DFT results

| formula | symmetry | system | functional | remark | defect formation enthalpy ΔH_f [eV] |
|---|---|---|---|---|---|
| RuPt2CuAl8 | P422 | neutral Ru-on-Pt antisite (next to 8 Al and 2 Cu), 24-atom cell, from the pure elements | DFT-PBEsol | - | 0.9 |
| Ag₂Te₃Mo₃O₁₆ | No. 5 | V_O× (site 4 of 8), 24-atom cell, chemical potentials of the pure elements | DFT (r2SCAN) | - | 2.7 |
| ScRh4Ga3 | Pmmm | neutral Sc-on-Rh antisite (next to 6 Ga, 6 Rh and 2 Sc), 32-atom cell, from the pure elements | DFT (r2SCAN) | - | 1.5 |
| V₃GaC₂ | No. 194 | v_Ga×, 48-atom cell, chemical potentials of the pure elements | DFT (r2SCAN) | - | 2.3 |
| Al₂BP₂As | No. 156 | V_As×, 54-atom cell, chemical potentials of the pure elements | MACE-MPA-0 (machine-learned potential) | - | 1.9 |
| Sn4Ge3Si9 | Pm | neutral Ge interstitial, 32-atom cell, from the pure elements | r²SCAN+rVV10 | doubtful | 3.4 |
| TaRu₅Al₄ | No. 2 | V_Al× (site 1 of 2), 30-atom cell, chemical potentials of the pure elements | hybrid DFT (HSE06) | doubtful: it includes the strain energy of another functional's geometry | 5.8 |
| ZrTe₃ | - | Zr_Te× (next to 4 Zr) in a sheet, 32-atom supercell, Te-rich conditions | PET-MAD-S 1.6 (machine-learned potential) | - | 4.9 |
| K2CaSnO4 | P2/m | neutral K vacancy (site 1 of 2), 32-atom cell, from the pure elements | DFT-PBEsol | - | 2.9 |
| La₂MnPt₃As₄ | No. 115 | V_As× (site 3 of 3), 30-atom cell, chemical potentials of the pure elements | DFT-PBEsol | not the ground state | 2.6 |
| Ti₅NbC₃N₃ | No. 156 | Ti_Nb×, 48-atom cell, chemical potentials of the pure elements | mBEEF | doubtful: it includes the strain energy of another functional's geometry | -1.3 |
| La₅SnGe₂ | No. 69 | V_Ge×, 32-atom cell, chemical potentials of the pure elements | MACE-MPA-0 (machine-learned potential) | - | 2.3 |